| Crystal | Space group | System | Functional | Remark | Result |
|---|---|---|---|---|---|
| HfPt2Si2 | I4/mmm | - | HSE06 | - | lowest ω_opt(Γ) (< 0 if imaginary) -69.79 1/cm |
| TlHBr | Immm | - | PBEsol | doubtful | volume per atom 30.8 Å³/atom |
| CsK2Cl3 | P-3m1 | - | r2SCAN | - | lowest ω_opt(Γ) (< 0 if imaginary) 55.27 1/cm |
| CaPt3B | P4mm | - | PBEsol | - | volume per atom 15.4 Å³/atom |
| MgCu2Se2 | R-3m | - | PET-OMAD-S (machine-learned potential) | - | C44 22.88 GPa; Poisson's ratio (Voigt–Reuss–Hill average) 0.321; polycrystalline longitudinal sound velocity 4.367 km/s; shear sound speed (polycrystalline) 2.241 km/s; Debye temperature from elastic constants 287.1 K |
| Sn2TeSe2S4 | C2 | - | MS0 | - | mh* (harmonic average over directions) 0.885 m0 |
| Mg2AsH | R-3m | - | vdW-DF | - | C33 79.89 GPa; C44 13.80 GPa; Poisson's ratio (Voigt–Reuss–Hill average) 0.268; polycrystalline longitudinal sound velocity 5.619 km/s; shear sound speed (polycrystalline) 3.164 km/s; Debye temperature from elastic constants 367.4 K |
| Nb4N5 | I4/m | +1.6% biaxial strain in the (001) plane | r2SCAN | - | theoretical energy band gap 0.00 eV |
| Mg3ZnO4 | C2/m | +0.8% biaxial strain parallel to (010) | r2SCAN | - | theoretical lowest direct band-gap energy E_dir 4.396 eV |
| ZnSn | P-6m2 | - | HSE06 | - | mean density of states in a window of roughly ±0.2 eV centred on EF 0.365 states/eV per atom; mean carrier speed at the Fermi energy 15.18 10⁵ m/s |
| Sr3Ti2ZrO9 | P-3m1 | +1.2% biaxial strain parallel to (0001) | GW (G₀W₀@HSE06) | - | theoretical lowest direct band-gap energy E_dir 4.354 eV |
| Ba2AsPS6 | R3 | in the unit cell of Ca2AsPS6 | DD-PBE0 | - | theoretical energy band gap 2.29 eV |